Crystal	Case	Theory	Remark	Reaction energy (from the separated reactants to the adsorbed products) [eV]
clean (110) surface of tungsten	reaction Hf(NO3)4 → HfN4O12* (with its ring open) at a full inhibitor layer of butanethiol (bound by BuSH → C4H9* + S* + ½ H2; 2.7 per nm²), lateral cell area: 1.48 nm²	r2SCAN+rVV10	not checked against measurements; a product has no bond to the surface, and might desorb; other bonds change too	-5.85